Simulation summary

Calculations on C2 Si1 Ta1 (P3m1) with TPSS (remark: doubtful: it includes the strain energy of another functional's geometry) yield a formation energy of -0.01 eV/atom.
With optB88-vdW, we obtain for Hf2CSi (R-3m) a DOS within ~0.2 eV of E_F of 0.365 states/eV per atom.
Calculations on Ge3Si2C (Imm2) (+3% uniaxial strain along [001]) with DFT-LDA yield a volume per atom of 17.3 Å³ per atom.
Calculations on O4 Pb3 Sn1 (Pm) (-1% equibiaxial strain in (001)) with HSE06@PBE yield a calculated direct gap E_g,dir of 2.479 eV.